Calculated properties

optB88-vdW run on hexagonal BN [P-6m2], (0001) biaxial strain, ε = +2% finished: E(ε) − E(0) = 22.72 meV per atom, average in-plane stress (tensile positive) = 19.71 GPa